Simulation summary

At the r2SCAN+rVV10 level, B1 YN (remark: no self-trapped carrier was found) shows a self-trapping energy EST of a hole of 0.00 eV. According to r2SCAN+rVV10, orthorhombic TiP2S6 (space group Fdd2) (remark: no self-trapped carrier was found) has a self-trapping energy EST of a hole of 0.00 eV. At the r2SCAN+rVV10 level, tetragonal Ba2ZnGe2S7 (space group P-421m) shows a self-trapping energy EST of a hole of 0.208 eV and a STH level depth of 0.78 eV. At the r2SCAN level, trigonal Li2CeN2 (space group P-3m1) (remark: no self-trapped carrier was found) shows a self-trapping energy EST of a hole of 0.00 eV. At the r2SCAN level, Ag2CdSiSe2S2 (space group C2) (remark: no self-trapped carrier was found) shows a self-trapping energy EST of a hole of 0.00 eV. At the r2SCAN+rVV10 level, monoclinic Ag2InGaO4 (space group P2/m) (remark: no self-trapped carrier was found) shows a self-trapping energy EST of a hole of 0.00 eV. According to r2SCAN, 3R beta-CuSCN (remark: no self-trapped carrier was found) has a self-trapping energy EST of a hole of 0.00 eV. At the r2SCAN level, orthorhombic Ge2SiS6 (space group Ibam) (remark: no self-trapped carrier was found) shows a self-trapping energy EST of a hole of 0.00 eV.